Simulation summary

a rocksalt-structured MgO/BeO superlattice with (110) interfaces (1 and 1 cation planes in turn, stress-free, space group P21, pseudocubic axes a ≤ b, single domain at 0 K and fixed strain) was studied in r²SCAN+rVV10 with PBEsol's Born charges and ε∞ (remark: not checked against measurements; the rock-salt cell is probably only metastable; r2SCAN+rVV10 misses the rise in permittivity seen in real (Be,Mg)O films), where its lowest principal static permittivity equals 6.83, its middle principal static permittivity equals 7.84 and its highest principal static permittivity equals 8.19.

Within B2GP-PLYP-D3(BJ)//ωB97X-D3(BJ), the gas-phase dissociative ionization e⁻ + ZrCpF2 → ZrCpF + F⁺ + 2 e⁻ (remark: not checked against measurements) is found to have a thermochemical threshold energy at 0 K of 24.05 eV.

Within HSE06 + Boltzmann transport with a constant relaxation time, lanthanum diiodide (LaI₂) (space group I4/mmm) (after r2SCAN structural relaxation) (remark: the same calculation in r2SCAN missed its lab check on Hall coefficients for a constant mean free path; without dispersion, so weakly bound layers or chains may lie too far apart; the mean Hall coefficient's sign depends on the scattering that is assumed; so anisotropic that a polycrystal's value can lie far from the mean; numerically unsure, as it hardly conducts in one direction) is found to have an ordinary weak-field Hall coefficient at 295 K (negative if electron-like) (field along a) of -4.58 ×10⁻¹⁰ m³/C, an ordinary weak-field Hall coefficient at 295 K (negative if electron-like) (field along c) of 7.79 ×10⁻¹⁰ m³/C and an ordinary weak-field Hall coefficient at 295 K (negative if electron-like) (averaged over directions) of -0.455 ×10⁻¹⁰ m³/C.

Within DFT-HSE06, a tetragonal (P42/nmc) HfO₂ supercell with 6.25 Y atoms per 100 cation sites and 1.56 compensating vacancies per 100 O sites, with the dopants filling consecutive cation planes stacked along [001] of the polar phase (σ = 0, Hf₃₀Y₂O₆₃ supercell) (remark: not checked against measurements; the tetragonal cell is distorted, and is tetragonal only on average) is found to have a calculated band gap (counting any defect levels) of 6.19 eV.

S on O's site next to a vacancy of O in β-Ga2O3 (space group C2/m) (charge 0, on the O site with 3 Ga at 1.84 to 1.94 Å, atom: S with 3 Ga at 2.23 to 2.27 Å and 4 O at 2.84 to 2.87 Å, part of the defect) was studied in r²SCAN ΔSCF (remark: such values missed their lab check, which had only other elements), where its core-level S 2p binding-energy shift (relative to S on O's site at charge 0) equals -0.34 eV, its initial-state part of the S 2p shift (relative to S on O's site at charge 0) equals -0.22 eV and its final-state (screening) part of the S 2p shift (relative to S on O's site at charge 0) equals -0.12 eV.

penetration of atomic carbon into the silicon-terminated (110) surface of Mo₃Si (1.5 C/nm², most stable site at depth ≤ 2.15 Å → most stable site at 2.15–4.3 Å depth) was studied in RPBE + harmonic transition-state theory on rescaled rev-vdW-DF2 geometries and vibrations (remark: not checked against measurements), where its log10 of the rate constant in s⁻¹ (200 °C) equals -4.6, its log10 of the rate constant in s⁻¹ (300 °C) equals -1.6 and its log10 of the rate constant in s⁻¹ (400 °C) equals 0.6.

Within r²SCAN+rVV10, SiH2I2 adsorbed on H-capped silicon (100)-(2×1) surface, one H on each atom of the dimers (1.18 nm² periodic slab model) is found to have a shortest distance from the molecule's Si to the surface's H of 2.77 Å.

Within one-shot HSE06 on r²SCAN+rVV10 orbitals and geometries, a vacuum-separated HfO₂ (100) slab containing 6 cation layers and constructed from the monoclinic structure (space group P21/c) (double-sided H₂O adsorption, 4 per side per 27 Å² cell) (remark: this method missed its lab check; some molecules are loosely bound and turn easily; sensitive to the arrangement of H; the k-mesh can miss a band edge) is found to have an ionisation energy (from the bulk band edge, mean of both faces) of 8.48 eV.

Within optB88-vdW//rev-vdW-DF2, the reaction cyclo[C(CHC)CHCHCHCH]* → cyclo[C(CHC)CCHCHCH]* + H* on Al-terminated RuAl(100) (remark: not checked against measurements) is found to have a reaction energy (each species adsorbed separately) of 0.33 eV.

Ag migration by the vacancy mechanism in Ti5Si3 (space group P63/mcm) (on Ti's site, paired with a vacancy of Ti) was studied in PBEsol on r²SCAN geometries (remark: not checked against measurements; activation energies built on it missed their lab check), where its migration barrier (along [001]) equals 2.76 eV, its upper bound on the migration barrier (in all three dimensions) equals 3.15 eV and its top of the highest hop in which the guest moves (above the lowest guest-vacancy pair) equals 1.47 eV.

Within rev-vdW-DF2, the Re_Mo-V_Te defect pair in a free-standing 2H-MoTe₂ monolayer (remark: not checked against measurements) is found to have a binding energy (positive if they attract) (between neutral defects) of 0.43 eV.

Within r²SCAN+rVV10, the reaction [O]* + Mo(CO)6 → [O]Mo(CO)5* + CO at a full inhibitor layer of butanoic acid (bound by nPrCOOH → C4H7O* + O* + ½ H2; 3.9 per nm²), less one molecule per cell, on bare Mo(110) (1.54 nm² cell) (remark: not checked against measurements; from a constrained structure, not a true saddle) is found to have a transition-state energy (relative to the separated reactants) of 0.04 eV and an activation barrier (from the adsorbed state) of 0.96 eV.

An O atom (bonded to 4 In; 2.75 Å from the defect) at interstitial H (charge +1; as a hydroxyl; nearest metals In at 2.5 Å, In at 2.5 Å, In at 2.7 Å, In at 2.8 Å and In at 2.9 Å) in In₂O₃ with an amorphous structure was studied in HSE06 on r²SCAN geometries (remark: such values missed their lab check; a learned potential made the glass), where its quadrupole coupling C_Q of ¹⁷O equals -2.19 MHz.

the Ru adatom on pseudomorphic 2 ML Co/Cu(100) was studied in DFT-PBEsol (remark: not checked against measurements; the added element's arrangement is assumed), where its hopping diffusion barrier in the easiest direction equals 0.929 eV and its barrier for exchange with a surface atom equals 0.850 eV.

Within rev-vdW-DF2, *TiH(NH)F → *Ti(NH)F + *H on the N/Ti-terminated TiN(100) facet is found to have a Ti-H distance in the transition state (breaking bond) of 3.51 Å, a magnitude of the transition state's imaginary frequency (rigid slab) of 251 cm-1, a net Bader charge on the adsorbate in the transition state of -0.79 e and a zero-point correction to the forward barrier of -0.08 eV.

Within B3LYP-D4/C-PCM, the aqueous cleavage of the Ti-O bond of Ti(OH)3-OSi(OH)3 (a cluster model of a silicate of Ti) by H3PO4 (3 further explicit waters, etchant at 1 mol/L, a path on which the metal first binds the new group) (remark: this method missed its lab check; the metal has fewer neighbors than in many solids, so may react far more easily than its film; the metal may hold too few waters; ωB97M-V's barriers on metals are below measured ones; forms with a further bridge, which can be much lower, were left out) is found to have a Gibbs energy rise at 25 °C (between the two points that set ωB97M-V's barrier) of 25.5 kJ/mol.